With ωB97M-V/SMD//B3LYP-D4, we obtain for the Si-N bond-breaking reaction in wet etching of silicon nitride (modeled as a Si(NH₂)₂F-NHSiH₃ cluster) by aqueous HF₂⁻ with NH₄⁺ (reactants plus 3 explicit H2O, preformed etchant complex conc. 1 M, associative mechanism, alt. to lowest path found) (remark: this method missed its lab check; ωB97M-V's Si-N barriers are far below those from measured etch rates) a Gibbs free energy barrier at 25 °C (largest rise from the reactants or any preceding minimum) of 41.6 kJ mol⁻¹.
With ωB97M-V/C-PCM//B3LYP-D4, we obtain for the aqueous etch step in which HF₂⁻ breaks the Si-O bond of the Ga-silicate cluster Si(OH)₃-OGa(OH)₂(H₂O) (explicit solvation by 3 further H2O, 1 mol dm⁻³ etchant, by an associative mechanism) (remark: this method missed its lab check; the metal has fewer neighbors than in many solids, so may react far more easily than its film; the metal may hold too few waters; forms with a further bridge, which can be much lower, were left out) a Gibbs free energy barrier at 25 °C (largest rise from the reactants or any preceding minimum) of 36.4 kJ mol⁻¹ and a base-10 logarithm of the per-bond Eyring rate in s⁻¹ at 25 °C and an etchant concentration of 1 mol L⁻¹ of 6.4.
Calculations on the breaking of the silicon-silicon bond in SiH₂F-SiH₃ (a molecular model of silicon) by liquid water (3 additional explicit water molecules, pure water, associative pathway, not the lowest one found) with r²SCAN-D4/SMD//B3LYP-D4 (remark: this method missed its lab check) yield a Gibbs free energy barrier at 25 °C (largest rise from the reactants or any preceding minimum) of 90.4 kJ mol⁻¹.
Calculations on Si–Si bond cleavage by aqueous F⁻ at the (100)-like SiHF-Si edge site of the H-terminated Si10 cage cluster (explicit solvation by 3 further H2O, 1 mol dm⁻³ etchant, by an associative mechanism) with PBE0-D3(BJ)/SMD//B3LYP-D4 (remark: this method missed its lab check; B3LYP-D4 and ωB97M-V disagree, so the saddle may be misplaced) yield a Gibbs free energy barrier at 25 °C (largest rise from the reactants or any preceding minimum) of 61.1 kJ mol⁻¹ and a base-10 logarithm of the per-bond Eyring rate in s⁻¹ at 25 °C and an etchant concentration of 1 mol L⁻¹ of 2.1.
Calculations on GaCl₂(H₂O)–AsH₂ + H₃O⁺(aq) (Ga–As acid hydrolysis, GaAs cluster model) (with 3 extra water molecules treated explicitly, 1 mol L⁻¹ etchant, via hydrolysis) with ωB97M-V/SMD//B3LYP-D4 (remark: this method missed its lab check; the metal has fewer neighbors than in many solids, so may react far more easily than its film; the metal may hold too few waters; ωB97M-V's barriers on metals are below measured ones) yield a Gibbs free energy barrier at 25 °C (largest rise from the reactants or any preceding minimum) of 66.6 kJ mol⁻¹ and a base-10 logarithm of the per-bond Eyring rate in s⁻¹ at 25 °C and an etchant concentration of 1 mol L⁻¹ of 1.1.
With ωB97M-V/C-PCM//B3LYP-D4, we obtain for the aqueous-phase hydrolysis of the Si-N linkage by water in the Si(OH)₃-N(CH₃)₂ cluster representing SiCN (pure water, 3 explicit water molecules added, via the associative pathway) (remark: this method missed its lab check; ωB97M-V's Si-N barriers are far below those from measured etch rates) a Gibbs free energy barrier at 25 °C (largest rise from the reactants or any preceding minimum) of 45.4 kJ mol⁻¹ and a log10 k (Eyring, per bond, k in s⁻¹, 25 °C, pure water) of 4.8.
Calculations on the Si–Si bond-breaking reaction in H2O solution between the OH⁻ anion and the Si(OH)-Si backbond of the H-saturated Si9 single-dimer cluster representing the Si(100) surface (explicit solvation by 3 further H2O, 1 mol dm⁻³ etchant, by an associative mechanism) with ωB97M-V/C-PCM//B3LYP-D4 (remark: this method missed its lab check) yield a Gibbs free energy barrier at 25 °C (largest rise from the reactants or any preceding minimum) of 53.0 kJ mol⁻¹ and a base-10 logarithm of the per-bond Eyring rate in s⁻¹ at 25 °C and an etchant concentration of 1 mol L⁻¹ of 3.5.
With ωB97M-V/C-PCM//B3LYP-D4, we obtain for the aqueous cleavage of the Si-O bond of Si(OH)-O at a corner of the prism Si6O9, on the edge between its two triangles, whose other corners bear H (a cluster model of SiO2) by HF with H3O⁺ (explicit solvation by 3 extra waters, 1 molar etchant in preassociated form, associative channel) (remark: this method missed its lab check) a Gibbs free energy barrier at 25 °C (largest rise from the reactants or any preceding minimum) of 75.4 kJ mol⁻¹ and a log₁₀(k_TST/s⁻¹) per bond (25 °C, [preassociated etchant] = 1 M) of -0.4.